| crystal | symmetry | system | functional | remark | result |
|---|---|---|---|---|---|
| SrAgAs | P-6m2 | - | HSEsol | - | density 6.09 g/cm³; formation energy ΔEcp relative to the most competing phases 56 meV/atom |
| ErMnSi | Pnma | - | r2SCAN | 4f moments left out | maximum atomic magnetic moment μ_max 3.56 μB; saturation magnetization 0.00 T; absolute spin polarisation at the Fermi level 0.0 %; magnetic energy difference ΔE = E_other − EFM (lowest-energy other order) -129 meV per magnetic atom |
| lithium hexafluorophosphate | R3 | - | r2SCAN | - | average volume per atom 10 Å^3/atom |
| ordered MnBr1.5Cl1.5 | R3 | - | HSE06 | - | calculated bandgap energy 1.0 eV |
| niobium oxytrifluoride | P-421m | - | r²SCAN+rVV10 | - | net magnetic moment μ 0.0 μ_B/atom |
| Fe3Cr3O8 | P-42m | - | r²SCAN+U | - | size of the bipolar splitting 1.11 eV |
| Sr2NiIrO6 | C2/m | - | r²SCAN+U | - | density 7.12 g/cm³; formation energy ΔEcp relative to the most competing phases -39 meV/atom |
| NaAgAs2S4 | P1 | - | r2SCAN | - | calculated lowest direct bandgap 1.61 eV |
| Mn4Si | I4/m | double counting: fixed, kelvin: 600 | PBEsol+DMFT at 600 K with a fixed double counting, paramagnetic | - | gap in the paramagnetic DMFT spectral function 0.0 eV; largest long-time local moment (z component, paramagnetic DMFT) 2.7 μB; largest unscreened (instantaneous) local moment along one axis within DMFT 3.14 μB |
| CsTiVF6 | F-43m | - | r2SCAN | - | calculated lowest direct bandgap 0.94 eV |
| Bi2Th3O7Se2 | P4/nmm | - | r²SCAN+rVV10 | - | density 9.20 g/cm³; formation energy ΔEcp relative to the most competing phases 22 meV/atom; cohesive energy (E_coh) 6.52 eV atom⁻¹ |
| LiMnPO4·6H2O | R3 | - | r²SCAN+U+rVV10 | - | density 2.17 g/cm³; formation energy ΔEcp relative to the most competing phases 30 meV/atom |